InGaZnO4 (amorphous, low density, 4.75 g/cm³), O atom (bonded to 1 In and 2 Ga; 3.58 Å from the defect) at interstitial H (charge +1; as a hydroxyl; nearest metals Zn at 2.4 Å, Ga at 2.5 Å, Ga at 2.6 Å, In at 2.8 Å and In at 3.0 Å) / LAK on r2SCAN geometries (remark: such values missed their lab check; a learned potential made the glass; includes a lasting rearrangement of the glass) / ¹⁷O quadrupolar coupling constant C_Q: -5.63 MHz